formula	space group	case	method	result
SnGeTe	#11	-	r²SCAN+rVV10	K0 35 GPa
YZr5Zn6	Immm	(001) surface, 14.1 Å film	HSE	work function 4.13 eV